Computed values

1. Ag<sub>3</sub>OsCl<sub>8</sub> [C222, no. 21]: HSE06 theoretical minimum vertical gap between the valence and conduction bands 0.34 eV
2. Al2Se3 [I41md]: HSE06 theoretical minimum vertical gap between the valence and conduction bands 3.44 eV, theoretical band gap in the presence of spin-orbit coupling 3.36 eV [experiment: Al2Se3 (defect wurtzite, P63mc): band gap = 3.1 eV (300 K); Al2Se3 (wurtzite, P63mc): band gap = 3.1 eV (298 K)]
3. BiTeBr [P6<sub>3</sub>mc, no. 186]: HSE06 theoretical minimum vertical gap between the valence and conduction bands 1.71 eV, theoretical band gap in the presence of spin-orbit coupling 0.61 eV, theoretical SOC-corrected minimum direct gap 0.63 eV [experiment: BiTeBr (P3m1): smallest direct gap = 0.5 eV (295 K, absorption edge), band gap = 0.47 eV (295 K, indirect, absorption edge)]
4. LuScO2I2 [C2/m]: HSE06 theoretical minimum vertical gap between the valence and conduction bands 3.76 eV, theoretical band gap in the presence of spin-orbit coupling 3.32 eV, theoretical SOC-corrected minimum direct gap 3.61 eV
5. TcO3F [P21/c]: HSE06 theoretical minimum vertical gap between the valence and conduction bands 3.98 eV, theoretical band gap in the presence of spin-orbit coupling 3.87 eV
6. TlPSe2S [Immm]: HSE06 theoretical minimum vertical gap between the valence and conduction bands 1.86 eV, theoretical band gap in the presence of spin-orbit coupling 1.85 eV, theoretical SOC-corrected minimum direct gap 1.85 eV
7. CsRbNaF3 [P21/m]: r²SCAN theoretical minimum vertical gap between the valence and conduction bands 6.34 eV
8. Cs2UO2Br4 [P21/c]: HSE06 theoretical minimum vertical gap between the valence and conduction bands 3.45 eV, theoretical band gap in the presence of spin-orbit coupling 3.11 eV, theoretical SOC-corrected minimum direct gap 3.11 eV
9. Cs<sub>2</sub>SrCd<sub>2</sub>S<sub>4</sub> [C2/m, no. 12]: HSE06 theoretical minimum vertical gap between the valence and conduction bands 2.96 eV, theoretical band gap in the presence of spin-orbit coupling 2.94 eV
10. Ag<sub>3</sub>CrBr<sub>2</sub>Cl<sub>6</sub> [C2/m, no. 12]: HSE06 theoretical minimum vertical gap between the valence and conduction bands 0.63 eV
11. K<sub>3</sub>In<sub>2</sub>I<sub>5</sub> [C2/m, no. 12]: HSE06 theoretical minimum vertical gap between the valence and conduction bands 3.03 eV, theoretical band gap in the presence of spin-orbit coupling 2.89 eV, theoretical SOC-corrected minimum direct gap 2.94 eV
12. Ba<sub>2</sub>Pa<sub>2</sub>O<sub>7</sub> [Imma, no. 74]: HSE06 theoretical minimum vertical gap between the valence and conduction bands 5.02 eV, theoretical band gap in the presence of spin-orbit coupling 4.49 eV, theoretical SOC-corrected minimum direct gap 4.63 eV
13. Sr<sub>2</sub>CoH<sub>5</sub> [I4mm, no. 107]: HSE06 theoretical minimum vertical gap between the valence and conduction bands 1.25 eV, theoretical band gap in the presence of spin-orbit coupling 0.89 eV
14. Zn2Ge2AsP3 [C2]: GW (G0W0@r²SCAN) theoretical minimum vertical gap between the valence and conduction bands 1.97 eV, quasiparticle renormalization factor Z at the VBM 0.77, quasiparticle renormalization factor Z at the CBM 0.78, theoretical band gap in the presence of spin-orbit coupling 1.86 eV, theoretical SOC-corrected minimum direct gap 1.95 eV
15. AgCuHg2F8 [P-1]: HSE06 theoretical minimum vertical gap between the valence and conduction bands 2.94 eV, theoretical band gap in the presence of spin-orbit coupling 2.63 eV
16. TlBiCuCl<sub>6</sub> [C2, no. 5]: HSE06 theoretical minimum vertical gap between the valence and conduction bands 2.23 eV, theoretical band gap in the presence of spin-orbit coupling 2.16 eV